With PBE, we obtain for ordered Ge₀.₇₅Si₀.₂₅ (P3m1) (-1.5% (0001) biaxial strain) a lattice constant a of 3.944 Å, a lattice constant c of 13.20 Å, a density of 4.596 g/cm³, a mean distance to the nearest neighbour of 2.423 Å, a shortest distance from Ge to its first shell of neighbours of 2.411 Å and a longest distance from Ge to its first shell of neighbours of 2.492 Å.
With r²SCAN, we obtain for HfSi₄Ta₅Zr₂ (Cmm2) a volume of 17.0 Å³/atom.